We ran Boltzmann transport at a constant relaxation time (r2SCAN's bands fitted to HSE06's, with spin-orbit coupling) on Sr₄Cu₂O₇ (P2₁/c) (temperature: 300, bands: hse06, doping: 20) and found that its Seebeck coefficient with 10²⁰ holes per cm³ at 300 K from the bands alone is 218 μV/K, its conductivity mass with 10²⁰ holes per cm³ at 300 K is 1.91 mₑ, its complexity factor with 10²⁰ holes per cm³ at 300 K is 1.4, its peak power factor with holes at 300 K for 10 fs is 7.5 μW/(cm K²), its peak power factor with holes at 300 K for 10 fs along the best axis is 14.4 μW/(cm K²) and its ratio of the best axis's peak power factor with holes at 300 K to the worst axis's at that doping is 5.4.